Task: estimate the DFT-HSE06 result for KRbLa2Sn4O12 in I4/mmm (remark: doubtful: it includes the strain energy of another functional's geometry).
Answer: mixing enthalpy with respect to P4/mmm RbLaSn2O6 and P4/mmm KLaSn2O6 0.246 meV/atom